formula & system & functional & remark & result \\
\hline
amorphous In-Ga-O with In:Ga = 1:5 & Ga atom (bonded to 3 O and 1 H; to 4 O without the defect; 1.79 Å from the defect) at an O vacancy holding two H (charge +2; as one H on metal and a hydroxyl; the missing O was bonded to 1 In and 2 Ga; nearest metals Ga at 1.8 Å, Ga at 1.9 Å, In at 2.5 Å, Ga at 3.2 Å and Ga at 3.6 Å) & LAK on r2SCAN geometries & such values missed their lab check; a learned potential made the glass & nuclear quadrupole coupling constant C_Q of ⁷¹Ga 43.9 MHz \\
bare θ-TaN(0001), ending in Ta & ordered monolayer of the carboxylic acid C13H26O2 (R-COOH → RCOO* + ½ H2, R = dodecyl), 3.84 molecules per nm², 2 per cell & rev-vdW-DF2 & a carboxylate has bent over, and binds through its carbon too & total number of gauche linkages in the tails 0 per cell; avg. no. of bonds to substrate 9 per molecule; mean molecule–substrate oxygen–tantalum bond distance 2.28 Å; mean molecule–substrate carbon–tantalum bond distance 2.47 Å \\
hydroxylated (1-102) face of α-Al2O3 with 4.1 singly coordinated and 4.1 multiply coordinated OH groups per nm² & band of the bend of OH bonded to three Al (mixed with the Al-O stretch of O bonded to three Al and Hf; the 4th highest in wavenumber of 4 such; one mode per cell) at the reacting site after the step O-H* + HfCl4 → O-HfCl3* + HCl, A_cell = 1.2 nm² & GGA-PBEsol & not checked against measurements; the product may have lower forms; less sure, as it couples to atoms that were held & infrared intensity I⊥ (per cell, field perpendicular to the surface plane) 0.0 km/mol \\
the reaction Si2Cl6* → SiCl2SiCl3* + Cl* on Ni-terminated δ-Ni2Si(100) (axes b < a < c) precovered with 1.9 PF3 per nm² & 1.05 nm² cell & harmonic transition-state theory on RPBE//rev-vdW-DF2 & may be too fast, as any rise to the separated fragments isn't counted; the reactant is unbound in this method, so this means little & 200 °C forward rate constant, log10(k/s⁻¹) 6.0; 300 °C forward rate constant, log10(k/s⁻¹) 7.1; 400 °C forward rate constant, log10(k/s⁻¹) 7.8 \\
reaction SiFCH3* → SiCH3* + F* on Si-terminated ZrSi2(021) (axes c < a < b) & - & harmonic transition-state theory on r2SCAN+rVV10//rev-vdW-DF2 & the same calculation in rev-vdW-DF2 missed its lab check on barriers; the barrier may be too low, as DFT didn't follow the whole path & 200 °C forward rate constant, log10(k/s⁻¹) 5.8; 300 °C forward rate constant, log10(k/s⁻¹) 7.0; 400 °C forward rate constant, log10(k/s⁻¹) 7.8; log10 of the reverse reaction rate per site in s⁻¹ at unit coverages and 300 °C 4.2 \\
aqueous oxidation of the Si-Ge bond of SiH2-Ge on an edge of a ten-atom cage cut from silicon and capped with H, as on a (100) face, with Si elsewhere (a cluster model of SiGe) by H2O2 & 3 additional explicit water molecules, 1 M etchant, stepwise oxidation & LC-ωPBE-D3(BJ)/SMD//B3LYP-D4 & this method missed its lab check; in ωB97M-V/SMD it lies below a neighboring minimum, so is no barrier from that side & G(TS1) − ΣG(isolated reactants) at 25 °C (Si–O bond formation and 2 H transfers) 102.9 kJ mol⁻¹ \\
reaction MoH2Cp2* → MoHCp2* + H* on Mo(321) precovered with 6.6 CO per nm² & lateral cell area: 1.67 nm² & harmonic transition-state theory on RPBE//rev-vdW-DF2 & may be too fast, as any rise to the separated fragments isn't counted & log10 of the reactive sticking coefficient at 300 °C, neglecting site blocking by the layer -3.4 \\
amorphous Ga-Zn-O with Ga:Zn = 5:1 & O atom (bonded to 3 Ga; 2.83 Å from the defect) at an O vacancy (charge 0; the missing O was bonded to 3 Ga; nearest metals Ga at 1.6 Å, Ga at 1.7 Å, Ga at 2.3 Å, Ga at 3.2 Å and Ga at 3.3 Å) & r²SCAN & such values missed their lab check; a learned potential made the glass; includes a lasting rearrangement of the glass & ¹⁷O C_Q 5.83 MHz; EFG tensor asymmetry 0.39 \\
reactant complex of the gas-phase abstraction Ir(EtCp)(CO)2 + OH → Ir(cyclo[C(CHCH3)CHCHCHCH])(CO)2 + H2O & spin multiplicity 2 & r2SCAN-D4//ωB97X-D3(BJ) & not checked against measurements & ΔH_298 with respect to the isolated reactants -77.1 kJ mol⁻¹ \\
hydroxylated (0001) slab of wurtzite ZnO (bridging OH: 5.6 nm⁻²) & C atom (in C4H10Al; bonded to 2 H, C and Al; C-C 1.54 Å, C-Al 1.97 Å) of reacted AlEt3 (split into C4H10Al (on O) and C2H5 (on Zn)), adsorbed at an areal density of 0.92/nm² & r2SCAN on r2SCAN+rVV10 geometries & the slab has an unscreened polarization field; other products may be lower & ground-state partial charge on C from Bader analysis -0.61 e; final-state Bader charge of C, including the core-hole charge -1.29 e; adsorbate's uptake of Bader electrons in response to core ionisation (overstates the charge transfer) 0.17 \\
lone S atom on free-standing monolayer h-BN with a four-atom defect hole consisting of one N site and its three neighbouring sites & at the TS for diffusion through the layer & r2SCAN+rVV10 & bonds of the sheet break open; the top is no saddle, but the path's highest minimum & theoretical HOMO–LUMO gap at the Γ point in a periodic sheet of 68 atoms 0.44 eV \\
zinc blende gallium monoarsenide & O–Te complex (O_As–Te_As), charge +1, spin 1/2, about C1 symmetry, nucleus: Ga with 1 O at 1.97 Å, 2 As at 2.44 to 2.48 Å and 1 Te at 2.74 Å, 3.84 Å from the atom with the most spin & DD-PBE0 on HSE06 geometries & this charge is never the stable one & ∫(ρ↑ − ρ↓) dV over the atom's Voronoi cell 0.037 electrons \\